6R-TaS2, v(Ta) (q = 0) (site 1 of 2), 24-atom simulation cell, S-rich chemical potentials by rVV10 → E_form 0.8 eV
tetragonal WMo5 (P4/mmm), v(Mo) (q = 0) (site 2 of 3), 24-atom simulation cell, Mo-rich chemical potentials by DFT (PBEsol) → E_form 3.3 eV
cubic Ba2ZrSnO6 (Fm-3m), v(Zr) (q = 0), 40-atom cell, chemical potentials of the pure elements by r2SCAN meta-GGA (remark: doubtful: it includes the strain energy of another functional's geometry) → E_form 18.1 eV
CsCl-type RuAl, C(i) (q = 0), 32-atom simulation cell, Ru-rich chemical potentials by PET-MAD-S 1.6 (machine-learned potential) → E_form 1.3 eV
epsilon-CoSi, Si(Co) (q = 0), 32-atom simulation cell, Co-rich chemical potentials by MACE-MPA-0 (machine-learned potential) → E_form 4.5 eV
orthorhombic HfTi2GeO8 (Pmmm), v(Ti) (q = 0) (site 2 of 2), 36-atom cell, chemical potentials of the pure elements by MACE-MPA-0 (machine-learned potential) → E_form 14.1 eV
trigonal ordered HfS0.5Se0.75Te0.75 (P3m1), v(Hf) (q = 0) (site 4 of 4), 36-atom cell, chemical potentials of the pure elements by PBE+D3(BJ) → E_form 4.7 eV
PtSSe, S(Pt) (q = 0) in a sheet, 36-atom cell, chemical potentials of the pure elements by DFT (PBEsol) → E_form 2.0 eV
tetragonal HfZrTiGeO8 (I-4), F(i) (q = 0), 24-atom cell, chemical potentials of the pure elements by SevenNet-l3i5+D3(BJ) (machine-learned potential) → E_form 0.8 eV
monoclinic ordered CdSe0.2Te0.8 (Cm), v(Cd) (q = 0) (site 3 of 5), 30-atom cell, chemical potentials of the pure elements by DFT (PBEsol) → E_form 2.7 eV
γ-GaSe (R3m), v(Ga) (q = 0) (site 2 of 2), -1.5% biaxial (0001) strain, 28-atom supercell, Se-rich conditions by r²SCAN+D3(BJ) (remark: doubtful: it includes the strain energy of another functional's geometry) → E_form 1.4 eV
hexagonal Ba2H3NO6 (P-62m), v(Ba) (q = 0), 24-atom cell, chemical potentials of the pure elements by DFT (PBEsol) → E_form 9.7 eV